Calculated properties

Calculations on a Ge3≡Ge• dangling bond near the Al2O3/Ge(001) interface (0.7 Å into the Ge from interface 1, the upper (001) face of Ge against Al2O3, total charge +1, reaction: Ge-H → bare Ge + H in a nearby bond) with HSE06 (remark: one path at one site in one model; the bonds that change differ from those named; an end point may not be fully relaxed; more than one step, with one saddle converged; not checked against measurements) yield an energy of the transition state relative to the neutral passivated site alone and a hole at the valence edge of Ge of 0.84 eV.